DFT results

Task: estimate the r2SCAN result for TiWN2 [Imm2].
Answer: modulus of rigidity 262 GPa and elastic modulus 631 GPa

Q: What does r2SCAN give for TiMo2In2C2 [P63/mmc]?
A: The modulus of rigidity is 84 GPa and the elastic modulus is 216 GPa.

Q: What does r2SCAN+rVV10 give for Sb2SeS2 [Pnma]?
A: The modulus of rigidity is 15.2 GPa and the elastic modulus is 38.8 GPa.

Q: What does r2SCAN+rVV10 give for BaPb3S4 [Pm-3m]?
A: The modulus of rigidity is 29 GPa and the elastic modulus is 74 GPa.

Task: estimate the r2SCAN result for InBO3 [P63/m].
Answer: modulus of rigidity 60.4 GPa and elastic modulus 162 GPa

Task: estimate the r2SCAN result for ZnGeO3 [P3112].
Answer: modulus of rigidity 57 GPa and elastic modulus 154 GPa

Task: estimate the r2SCAN result for Y2CoOs3Si4 [P42/nnm].
Answer: modulus of rigidity 95 GPa and elastic modulus 240 GPa

Q: What does r2SCAN give for Ta4VW2SnS2 [P4/mmm]?
A: The modulus of rigidity is 35 GPa and the elastic modulus is 95 GPa.

Task: estimate the r2SCAN+rVV10 result for ordered Cs0.5K0.5Au [Pmmn].
Answer: modulus of rigidity 8 GPa and elastic modulus 22 GPa

Task: estimate the r2SCAN+rVV10 result for BaMg3CrO4(PO4)2 [P-3].
Answer: modulus of rigidity 49 GPa and elastic modulus 119 GPa

Task: estimate the r2SCAN result for Sc3ThZrCN4 [P21/m].
Answer: modulus of rigidity 113 GPa and elastic modulus 280 GPa

Q: What does r2SCAN+rVV10 give for Ca6Ga2As2Se5 [R3m]?
A: The modulus of rigidity is 36 GPa and the elastic modulus is 89 GPa.